Calculated properties

[r²SCAN] orthorhombic Mo3 Re2 Si16 W3 [Pmmm]: G-modulus = 183 GPa, Young's modulus = 433 GPa